* (110) CdMgTe2 surface (Pmc2_1, orthorhombic), 4.0 Å thick film: BLYP+D3(BJ) calculated smallest direct gap 2.414 eV
* At2Pb (R-3m, rhombohedral), freestanding sheet, 1 layer thick: HSE06 calculated smallest direct gap 3.056 eV
* (001) CuIrS2 surface (C2/m, monoclinic), 12.2 Å thick film: SCAN+rVV10 calculated smallest direct gap 0.848 eV
* AgCdNaSe2 (P3m1, trigonal): OFR2 (remark: doubtful: the gap is so narrow that the bands may be crossed or inverted) calculated smallest direct gap 0.032 eV
* O8Pd3Zn2 (C2/m, monoclinic): HSE06 calculated smallest direct gap 2.820 eV
* (010) BiCuS3Sr surface (P2_1/m, monoclinic), 7.9 Å thick film: HSE06 calculated smallest direct gap 2.157 eV
* Ge2ZrF8 (C2/m): HISS calculated smallest direct gap 6.441 eV
* (001) CdF6Hf surface (Fm-3m, cubic), 4.2 Å thick film: HISS+SOC calculated smallest direct gap 7.515 eV